Simulation summary

Compound	Space group	Theory	Remark	ΔH_mix relative to HfO2 (P21/c) and ZrO2 (P21/c) [meV/atom]
HfZrO4	Pc	AM05	doubtful: it includes the strain energy of another functional's geometry	0.848
HfZr3O8	P1	DFT (PBEsol)	-	0.661